Relaxed structures from a DFT study of CH3CCH2 adsorbed on Hf/N-terminated HfN(100)

They can include metastable forms and reference structures, such as a clean host or a free molecule. Learned potentials proposed many of the starting structures, and made any amorphous part.

A slab (C3H5Hf40N40), relaxed in rev-vdW-DF2 with the first 40 atoms held:
88
Lattice="10.1277 0 0 0 10.1277 0 0 0 25" pbc="T T F"
N 0.01 0 6
Hf 5.074 0 6
N 3.048 1.013 6
Hf 8.112 1.013 6
Hf 1.023 2.026 6
N 6.087 2.026 6
Hf 4.061 3.038 6
N 9.125 3.038 6
N 2.035 4.051 6
Hf 7.099 4.051 6
Hf 0.01 5.064 6
N 5.074 5.064 6
Hf 3.048 6.077 6
N 8.112 6.077 6
N 1.023 7.089 6
Hf 6.087 7.089 6
N 4.061 8.102 6
Hf 9.125 8.102 6
Hf 2.035 9.115 6
N 7.099 9.115 6
Hf 0.01 0 8.265
N 5.074 0 8.265
Hf 3.048 1.013 8.265
N 8.112 1.013 8.265
N 1.023 2.026 8.265
Hf 6.087 2.026 8.265
N 4.061 3.038 8.265
Hf 9.125 3.038 8.265
Hf 2.035 4.051 8.265
N 7.099 4.051 8.265
N 0.01 5.064 8.265
Hf 5.074 5.064 8.265
N 3.048 6.077 8.265
Hf 8.112 6.077 8.265
Hf 1.023 7.089 8.265
N 6.087 7.089 8.265
Hf 4.061 8.102 8.265
N 9.125 8.102 8.265
N 2.035 9.115 8.265
Hf 7.099 9.115 8.265
Hf 5.07 -0.001 10.531
Hf 8.116 1.016 10.527
Hf 1.027 2.023 10.53
Hf 4.072 3.06 10.533
Hf 7.078 4.062 10.525
Hf 0.009 5.065 10.534
Hf 3.071 6.065 10.534
Hf 6.072 7.066 10.524
Hf 9.123 8.102 10.533
Hf 2.035 9.111 10.533
N 0.011 -0.001 10.55
N 3.052 1.018 10.557
N 6.087 2.027 10.559
N 9.119 3.043 10.557
N 2.037 4.053 10.56
N 5.075 5.064 10.557
N 8.109 6.077 10.567
N 1.028 7.084 10.56
N 4.063 8.101 10.556
N 7.094 9.107 10.559
Hf 0.01 -0.001 12.712
Hf 3.047 1.01 12.709
Hf 6.088 2.019 12.712
Hf 9.13 3.035 12.707
Hf 2.032 4.048 12.717
Hf 8.105 6.074 12.728
Hf 1.016 7.092 12.711
Hf 4.06 8.104 12.719
Hf 7.105 9.121 12.706
N 4.059 3.033 12.841
N 7.106 4.04 12.804
N 3.043 6.079 12.828
N 6.092 7.112 12.776
N 5.076 0.001 12.851
N 8.114 1.016 12.853
N 1.027 2.024 12.854
N 0.008 5.061 12.855
Hf 5.079 5.061 12.921
N 9.119 8.103 12.856
N 2.033 9.109 12.858
C 5.38 5.45 15.17
H 4.757 7.533 15.239
H 6.937 4.026 15.56
H 3.51 6.387 15.77
C 4.595 6.579 15.8
C 6.317 4.849 15.935
H 4.882 6.794 16.847
H 6.502 5.135 16.983

A slab (C3H5Hf40N40), relaxed in rev-vdW-DF2 with the first 40 atoms held:
88
Lattice="10.1277 0 0 0 10.1277 0 0 0 25" pbc="T T F"
N 0.01 0 6
Hf 5.074 0 6
N 3.048 1.013 6
Hf 8.112 1.013 6
Hf 1.023 2.026 6
N 6.087 2.026 6
Hf 4.061 3.038 6
N 9.125 3.038 6
N 2.035 4.051 6
Hf 7.099 4.051 6
Hf 0.01 5.064 6
N 5.074 5.064 6
Hf 3.048 6.077 6
N 8.112 6.077 6
N 1.023 7.089 6
Hf 6.087 7.089 6
N 4.061 8.102 6
Hf 9.125 8.102 6
Hf 2.035 9.115 6
N 7.099 9.115 6
Hf 0.01 0 8.265
N 5.074 0 8.265
Hf 3.048 1.013 8.265
N 8.112 1.013 8.265
N 1.023 2.026 8.265
Hf 6.087 2.026 8.265
N 4.061 3.038 8.265
Hf 9.125 3.038 8.265
Hf 2.035 4.051 8.265
N 7.099 4.051 8.265
N 0.01 5.064 8.265
Hf 5.074 5.064 8.265
N 3.048 6.077 8.265
Hf 8.112 6.077 8.265
Hf 1.023 7.089 8.265
N 6.087 7.089 8.265
Hf 4.061 8.102 8.265
N 9.125 8.102 8.265
N 2.035 9.115 8.265
Hf 7.099 9.115 8.265
Hf 8.107 1.01 10.533
Hf 1.016 2.026 10.524
N 6.085 2.023 10.549
Hf 4.066 3.038 10.523
Hf 7.107 4.049 10.529
Hf 0.017 5.081 10.537
Hf 3.035 6.094 10.514
Hf 6.076 7.1 10.537
Hf 9.14 8.091 10.535
Hf 2.035 9.089 10.522
Hf 5.067 10.116 10.539
N 3.041 1.006 10.556
N 9.128 3.041 10.551
N 2.04 4.056 10.559
N 5.069 5.069 10.556
N 8.11 6.08 10.565
N 1.023 7.089 10.579
N 4.06 8.101 10.589
N 7.101 9.11 10.565
N 0.014 10.124 10.553
Hf 0.004 0.008 12.704
Hf 3.054 1.026 12.703
Hf 6.087 2.025 12.708
Hf 9.123 3.039 12.708
Hf 2.033 4.041 12.707
Hf 5.082 5.054 12.699
N 3.061 6.036 12.741
Hf 8.116 6.074 12.722
Hf 7.086 9.116 12.72
N 2.025 9.171 12.732
N 1.021 2.027 12.848
Hf 4.018 8.096 12.827
N 5.063 0.002 12.859
N 8.105 1.009 12.857
N 4.062 3.041 12.85
N 7.103 4.051 12.853
N 0.014 5.06 12.861
Hf 1.055 7.085 12.891
N 6.08 7.082 12.852
N 9.129 8.104 12.855
H 3.873 6.56 15.027
C 2.036 7.694 14.962
H 0.789 9.498 15.111
C 3.324 7.449 15.366
C 1.316 8.761 15.755
H 3.785 7.983 16.211
H 0.523 8.284 16.356
H 1.968 9.338 16.438

A slab (C3H5Hf40N40), relaxed in rev-vdW-DF2 with the first 40 atoms held:
88
Lattice="10.1277 0 0 0 10.1277 0 0 0 25" pbc="T T F"
N 0.01 0 6
Hf 5.074 0 6
N 3.048 1.013 6
Hf 8.112 1.013 6
Hf 1.023 2.026 6
N 6.087 2.026 6
Hf 4.061 3.038 6
N 9.125 3.038 6
N 2.035 4.051 6
Hf 7.099 4.051 6
Hf 0.01 5.064 6
N 5.074 5.064 6
Hf 3.048 6.077 6
N 8.112 6.077 6
N 1.023 7.089 6
Hf 6.087 7.089 6
N 4.061 8.102 6
Hf 9.125 8.102 6
Hf 2.035 9.115 6
N 7.099 9.115 6
Hf 0.01 0 8.265
N 5.074 0 8.265
Hf 3.048 1.013 8.265
N 8.112 1.013 8.265
N 1.023 2.026 8.265
Hf 6.087 2.026 8.265
N 4.061 3.038 8.265
Hf 9.125 3.038 8.265
Hf 2.035 4.051 8.265
N 7.099 4.051 8.265
N 0.01 5.064 8.265
Hf 5.074 5.064 8.265
N 3.048 6.077 8.265
Hf 8.112 6.077 8.265
Hf 1.023 7.089 8.265
N 6.087 7.089 8.265
Hf 4.061 8.102 8.265
N 9.125 8.102 8.265
N 2.035 9.115 8.265
Hf 7.099 9.115 8.265
Hf 5.07 0.003 10.528
Hf 8.112 1.01 10.532
Hf 1.023 2.025 10.533
Hf 4.064 3.042 10.53
Hf 7.103 4.051 10.533
Hf 0.022 5.087 10.533
Hf 3.026 6.088 10.532
Hf 6.088 7.086 10.532
Hf 9.149 8.087 10.526
Hf 2.025 9.093 10.527
N 3.044 1.006 10.558
N 6.087 2.026 10.55
N 9.131 3.044 10.559
N 2.034 4.052 10.56
N 5.069 5.068 10.557
N 8.114 6.078 10.557
N 1.023 7.09 10.556
N 4.06 8.102 10.559
N 7.107 9.109 10.559
N 0.01 10.124 10.565
Hf 3.051 1.017 12.708
Hf 6.088 2.025 12.712
Hf 9.123 3.031 12.71
Hf 2.039 4.046 12.716
Hf 5.078 5.062 12.709
Hf 8.111 6.075 12.719
Hf 4.068 8.103 12.713
Hf 7.094 9.12 12.707
Hf 0.013 10.124 12.723
N 0.008 5.057 12.822
N 3.055 6.073 12.836
N 9.107 8.108 12.786
N 2.045 9.12 12.812
N 5.071 0.001 12.853
N 8.112 1.007 12.855
N 1.025 2.024 12.854
N 4.063 3.042 12.854
N 7.105 4.048 12.858
Hf 1.025 7.092 12.927
N 6.086 7.091 12.852
C 0.683 7.275 15.189
H 8.694 6.78 15.267
H 2.239 8.682 15.635
H 9.77 5.436 15.706
C 9.644 6.529 15.798
C 1.387 8.094 15.999
H 9.468 6.768 16.864
H 1.157 8.218 17.069

A slab (C3H5Hf40N40), relaxed in rev-vdW-DF2 with the first 40 atoms held:
88
Lattice="10.1277 0 0 0 10.1277 0 0 0 25" pbc="T T F"
N 0.01 0 6
Hf 5.074 0 6
N 3.048 1.013 6
Hf 8.112 1.013 6
Hf 1.023 2.026 6
N 6.087 2.026 6
Hf 4.061 3.038 6
N 9.125 3.038 6
N 2.035 4.051 6
Hf 7.099 4.051 6
Hf 0.01 5.064 6
N 5.074 5.064 6
Hf 3.048 6.077 6
N 8.112 6.077 6
N 1.023 7.089 6
Hf 6.087 7.089 6
N 4.061 8.102 6
Hf 9.125 8.102 6
Hf 2.035 9.115 6
N 7.099 9.115 6
Hf 0.01 0 8.265
N 5.074 0 8.265
Hf 3.048 1.013 8.265
N 8.112 1.013 8.265
N 1.023 2.026 8.265
Hf 6.087 2.026 8.265
N 4.061 3.038 8.265
Hf 9.125 3.038 8.265
Hf 2.035 4.051 8.265
N 7.099 4.051 8.265
N 0.01 5.064 8.265
Hf 5.074 5.064 8.265
N 3.048 6.077 8.265
Hf 8.112 6.077 8.265
Hf 1.023 7.089 8.265
N 6.087 7.089 8.265
Hf 4.061 8.102 8.265
N 9.125 8.102 8.265
N 2.035 9.115 8.265
Hf 7.099 9.115 8.265
Hf 8.136 0.998 10.525
Hf 1.012 2.004 10.527
Hf 4.058 3.041 10.528
Hf 7.099 4.048 10.532
Hf 0.01 5.063 10.533
Hf 3.051 6.08 10.53
Hf 6.091 7.089 10.533
Hf 9.137 8.125 10.533
Hf 2.014 9.126 10.532
Hf 5.075 10.125 10.532
N 0.01 0 10.556
N 3.047 1.013 10.559
N 6.094 2.02 10.559
N 9.125 3.035 10.565
N 2.031 4.045 10.558
N 5.075 5.064 10.551
N 8.118 6.082 10.559
N 1.022 7.091 10.56
N 4.056 8.106 10.557
N 7.101 9.116 10.557
Hf 3.055 1.014 12.713
Hf 6.081 2.03 12.707
Hf 9.128 3.034 12.724
Hf 2.039 4.055 12.708
Hf 5.075 5.064 12.712
Hf 8.11 6.07 12.71
Hf 1.026 7.085 12.716
Hf 4.065 8.101 12.709
Hf 7.098 9.114 12.719
N 8.094 1.019 12.784
N 1.032 2.031 12.811
N 9.123 8.095 12.823
N 2.042 9.112 12.837
Hf 0.012 0.003 12.925
N 5.074 0.001 12.851
N 4.059 3.039 12.853
N 7.099 4.045 12.855
N 0.013 5.062 12.854
N 3.05 6.08 12.854
N 6.093 7.087 12.858
C 9.79 0.207 15.186
H 7.678 9.819 15.262
H 1.196 1.641 15.621
H 8.766 8.49 15.718
C 8.629 9.582 15.799
C 0.349 1.048 15.988
H 8.446 9.831 16.862
H 0.11 1.184 17.055

A slab (C3H5Hf40N40), relaxed in rev-vdW-DF2 with the first 40 atoms held:
88
Lattice="10.1277 0 0 0 10.1277 0 0 0 25" pbc="T T F"
N 0.01 0 6
Hf 5.074 0 6
N 3.048 1.013 6
Hf 8.112 1.013 6
Hf 1.023 2.026 6
N 6.087 2.026 6
Hf 4.061 3.038 6
N 9.125 3.038 6
N 2.035 4.051 6
Hf 7.099 4.051 6
Hf 0.01 5.064 6
N 5.074 5.064 6
Hf 3.048 6.077 6
N 8.112 6.077 6
N 1.023 7.089 6
Hf 6.087 7.089 6
N 4.061 8.102 6
Hf 9.125 8.102 6
Hf 2.035 9.115 6
N 7.099 9.115 6
Hf 0.01 0 8.265
N 5.074 0 8.265
Hf 3.048 1.013 8.265
N 8.112 1.013 8.265
N 1.023 2.026 8.265
Hf 6.087 2.026 8.265
N 4.061 3.038 8.265
Hf 9.125 3.038 8.265
Hf 2.035 4.051 8.265
N 7.099 4.051 8.265
N 0.01 5.064 8.265
Hf 5.074 5.064 8.265
N 3.048 6.077 8.265
Hf 8.112 6.077 8.265
Hf 1.023 7.089 8.265
N 6.087 7.089 8.265
Hf 4.061 8.102 8.265
N 9.125 8.102 8.265
N 2.035 9.115 8.265
Hf 7.099 9.115 8.265
Hf 8.097 0.988 10.526
Hf 1.02 2.026 10.531
Hf 4.061 3.034 10.533
Hf 7.096 4.049 10.532
Hf 0.012 5.067 10.528
Hf 3.052 6.074 10.53
Hf 6.098 7.111 10.532
Hf 9.103 8.113 10.527
Hf 2.035 9.115 10.533
Hf 5.097 10.115 10.533
N 0.006 0 10.564
N 3.054 1.007 10.559
N 6.088 2.024 10.557
N 9.119 3.03 10.559
N 2.036 4.05 10.551
N 5.078 5.069 10.557
N 8.112 6.078 10.559
N 1.016 7.094 10.558
N 4.062 8.103 10.56
N 7.099 9.115 10.556
Hf 3.041 1.015 12.709
Hf 6.085 2.027 12.719
Hf 9.129 3.043 12.707
Hf 2.035 4.05 12.712
Hf 5.072 5.06 12.709
Hf 8.113 6.07 12.713
Hf 1.027 7.086 12.708
Hf 4.056 8.098 12.715
Hf 0.006 10.125 12.722
N 5.066 0.002 12.82
N 8.118 1.029 12.789
N 6.083 7.082 12.834
N 9.13 8.093 12.814
N 1.016 2.025 12.855
N 4.058 3.032 12.857
N 7.1 4.051 12.852
N 0.011 5.066 12.853
N 3.052 6.074 12.854
N 2.034 9.112 12.854
Hf 7.101 9.113 12.928
C 7.259 9.44 15.194
H 6.771 1.431 15.282
H 8.646 7.867 15.644
H 5.419 0.356 15.697
C 6.511 0.477 15.803
C 8.058 8.719 16.008
H 6.738 0.644 16.873
H 8.166 8.935 17.083
